Computed values

* copper(I) perrhenate [#216], spin polarization neglected: DFT-r2SCAN density 3.37 g/cm³, cohesive energy 5.20 eV/atom; vs expt.: CuReO4 (phase not stated): density = 5.7 g/cm³
* LiCeMgHg [#216]: DFT-r2SCAN density 6.39 g/cm³, cohesive energy 2.12 eV/atom, states at Fermi level 1.74 per eV per atom
* ErPdSn2 [#63]: DFT-PBE density 9.29 g/cm³, energy above competing phases 43 meV/atom, states at Fermi level 0.34 per eV per atom
* spinel mercury chromite: r2SCAN+U density 7.44 g/cm³, energy above competing phases 5 meV/atom; vs expt.: density = 7540 kg/m³ (cubic F)